Simulation summary

WSi2 [I4/mmm, #139], [100](011) slip, glide-plane interlayer distance 1.00 Å, stretched 3% perpendicular to the slip plane, enthalpy at that constant normal stress / RPBE on r2SCAN geometries (remark: not checked against measurements) / γus (normal relaxation only) 1307 mJ/m²
SiC [F-43m, #216], 1/6[11-2](111) slip, glide-set plane, n-type with a carrier density of 2×10²⁰ cm^-3 / r²SCAN (remark: not checked against measurements) / γus (normal relaxation only) 3071 mJ/m² / normalized displacement at the GSFE curve maximum, with atoms relaxed only normal to the fault plane 0.5 / theoretical shear strength from the maximum slope of the γ-surface slip path, with relaxation only perpendicular to the slip plane 54.81 GPa / generalized stacking fault energy (GSFE) at the end of the slip path, relaxed only normal to the fault plane 27.4 mJ/m²